First-principles data

At the r2SCANh level, La3Ga5O12 (Ia-3d) shows a net magnetic moment μ of 0.0 μB/atom. According to r²SCAN, Ca3SbBO3 (#194) has a computed Kane energy E_P of the lowest direct interband transition of 1.86 eV. According to r2SCAN+DMFT at 600 K with a fixed double counting, paramagnetic, from the conductivity under 0.5 eV, Zr6Co23 (#225) has a DMFT plasma energy from the partial conductivity sum rule with a cutoff of 0.5 eV of 4.93 eV. According to Meep, on PBEsol, ScNiAl2 (Cmcm) (gap: HSE06, wavelength: 365, period: 100, width: 30, height: 150) has a polarization extinction ratio (PER) of the wire grid at 365 nm of 26.9 dB and an optical transmission through the wire-grid polarizer (WGP) at 365 nm of 65 %. At the r²SCAN level, the (121) surface of CaAu2 (Imma) shows a WF of 3.5 eV. At the HSE level, SrGe2O5 (#55) shows a computed E_g of 4.2 eV. According to r2SCAN, at 300 K with vibrations, δ-NiIn (#221) has a phonon-corrected volume V at 300 K from the r2SCAN meta-GGA of 15.36 Å³/atom. According to r²SCAN, a Sr4Nb5O15(311) slab (#12) has a surface energy per unit area of 1.3 J/m^2. According to r²SCAN, a HfNbInC(10-11) slab (#186) has a surface energy per unit area of 2.0 J/m^2. At the r2SCAN with the gap of G0W0@r2SCAN, with independent particles level, Ba3SiO5 (#140) (gap: G0W0) shows a highest principal refractive index n_max (λ → ∞) of 1.81 and an oscillator energy in the single-oscillator model of refractive index dispersion of 11.7 eV. At the r2SCAN+rVV10 level, CuHg2BS4 (#82) shows a net magnetic moment μ of 0.0 μB/atom. According to HSE, Sn3Te4 (#221) has a net magnetic moment μ of 0.0 μB/atom.